compound	space group	functional	result
ZnBa2Sb2	Ibam	r2SCAN+rVV10	nearest neighbours (Zn–Sb) 2.77 Å; nearest neighbours (Ba–Zn) 3.37 Å
Mn2Li6O5F2	P1	r2SCAN+U	nearest neighbours (Li–F) 1.86 Å; nearest neighbours (Li–O) 1.86 Å; nearest neighbours (Mn–O) 1.86 Å
NpPbAg2Br8	P-1	r2SCAN+rVV10	nearest neighbours (Ag–Br) 2.60 Å; nearest neighbours (Np–Br) 2.74 Å; nearest neighbours (Pb–Br) 2.98 Å
Sc4IrAu2Zn	R-3m	DFT (r2SCAN)	nearest neighbours (Sc–Ir) 2.75 Å; nearest neighbours (Sc–Au) 2.80 Å; nearest neighbours (Sc–Zn) 2.93 Å
KMoO6As	Pnma	DFT (r2SCAN)	nearest neighbours (As–O) 1.68 Å; nearest neighbours (Mo–O) 1.70 Å; nearest neighbours (K–O) 2.62 Å
CuPt6Pd	Fm-3m	DFT (r2SCAN)	nearest neighbours (Pd–Pt) 2.76 Å; nearest neighbours (Pt–Cu) 2.76 Å
WDyC2	Pnma	DFT (r2SCAN)	nearest neighbours (W–C) 2.02 Å; nearest neighbours (Dy–C) 2.45 Å
Sc3Hf3TiN8	R-3m	DFT (r2SCAN)	nearest neighbours (Ti–N) 2.09 Å; nearest neighbours (Hf–N) 2.21 Å; nearest neighbours (Sc–N) 2.24 Å
TaRh2Cu	Fm-3m	DFT (r2SCAN)	nearest neighbours (Rh–Cu) 2.64 Å; nearest neighbours (Ta–Rh) 2.64 Å
Pd2La2SiP	P-6m2	DFT (r2SCAN)	nearest neighbours (Pd–P) 2.46 Å; nearest neighbours (Pd–Si) 2.46 Å; nearest neighbours (La–Pd) 3.20 Å
Na4CaSi2Se6	C2	DFT (r2SCAN)	nearest neighbours (Si–Se) 2.28 Å; nearest neighbours (Na–Se) 2.93 Å; nearest neighbours (Ca–Se) 2.96 Å
PtFe2	Pnma	DFT (r2SCAN)	nearest neighbours (Fe–Fe) 2.52 Å; nearest neighbours (Fe–Pt) 2.62 Å
In4RuNiSr2	Amm2	DFT (r2SCAN)	nearest neighbours (Ni–In) 2.71 Å; nearest neighbours (Ru–In) 2.77 Å; nearest neighbours (Sr–Ni) 3.06 Å; nearest neighbours (Sr–Ru) 3.08 Å
Al3Nb2Hf4C3	C2/c	DFT (r2SCAN)	nearest neighbours (Nb–C) 2.18 Å; nearest neighbours (Hf–C) 2.25 Å; nearest neighbours (Nb–Al) 2.91 Å
Hf4FeP	P4/mcc	DFT (r2SCAN)	nearest neighbours (Fe–Fe) 2.64 Å; nearest neighbours (P–P) 2.64 Å; nearest neighbours (Hf–Fe) 2.72 Å
HgBa6Te3I2	C2/m	r2SCAN+rVV10	nearest neighbours (Ba–Te) 3.43 Å; nearest neighbours (Ba–Hg) 3.45 Å; nearest neighbours (Ba–I) 3.58 Å